r2SCAN+rVV10 run on organosilica glass (SiCOH) with Si:CH3 = 3:2 (model composition Si27C18O45H54), one CO molecule, at the bottleneck in one periodic cell, closest contact 2.48 Å between C of the gas and H of the glass, opening centred 1.91 Å from the nearest atom of the undisturbed structure (remark: the glass is a bond-switching model; the top is approximate, as no saddle converged) finished: jump length across the barrier = 8.0 Å, Δr_max of the glass atoms (initial to final state of the jump) = 0.5 Å, Em of that single hop from its higher-energy site (coarser settings) = 0.14 eV, single-hop migration barrier from the deeper site (coarser settings) = 0.16 eV
r2SCAN+rVV10 run on Si46N32C26H28 model of a-SiCN:H at 21 at% H, one Xe atom, at the bottleneck in one periodic cell, closest contact 2.54 Å between Xe of the gas and H of the glass, opening centred 2.21 Å from the nearest atom of the undisturbed structure (remark: the glass is a bond-switching model; bonds of the glass change; the gas only turns or shifts at the saddle) finished: jump length across the barrier = 0.2 Å, Δr_max of the glass atoms (initial to final state of the jump) = 2.0 Å, Em of that single hop from its higher-energy site (coarser settings) = 1.72 eV, single-hop migration barrier from the deeper site (coarser settings) = 2.81 eV
r2SCAN+rVV10 run on low-density amorphous SiO2 network, one Ne atom, at the bottleneck in one periodic cell, closest contact 2.96 Å between Ne of the gas and O of the glass, opening centred 2.95 Å from the nearest atom of the undisturbed structure (remark: the glass is a bond-switching model; the top is approximate, as no saddle converged) finished: jump length across the barrier = 2.0 Å, Δr_max of the glass atoms (initial to final state of the jump) = 0.0 Å, Em of that single hop from its higher-energy site (coarser settings) = 0.00 eV, single-hop migration barrier from the deeper site (coarser settings) = 0.02 eV
r2SCAN+rVV10 run on Si28B6P4O75 glass (a borophosphosilicate with Si, B and P in the atomic proportions 14:3:2), one N2 molecule, at the bottleneck of one cell, ring of 9 Si, 2 B and 11 O atoms, centered 1.99 Å from the nearest atom of the unperturbed glass, shortest contact N–B 2.56 Å (remark: the glass is a bond-switching model) finished: jump length across the barrier = 4.4 Å, Δr_max of the glass atoms (initial to final state of the jump) = 0.9 Å, Em of that single hop from its higher-energy site (coarser settings) = 0.35 eV, single-hop migration barrier from the deeper site (coarser settings) = 0.62 eV
r2SCAN+rVV10 run on carbon-doped oxide (SiCOH) with one CH3 for every three Si (amorphous Si30C10O55H30 model), one CO molecule, at the bottleneck in one periodic cell, closest contact 2.41 Å between C of the gas and H of the glass, opening centred 0.71 Å from the nearest atom of the undisturbed structure (remark: the glass is a bond-switching model; the gas only turns or shifts at the saddle; a lower path may be missing) finished: jump length across the barrier = 0.7 Å, Δr_max of the glass atoms (initial to final state of the jump) = 0.8 Å, Em of that single hop from its higher-energy site (coarser settings) = 0.08 eV, single-hop migration barrier from the deeper site (coarser settings) = 0.09 eV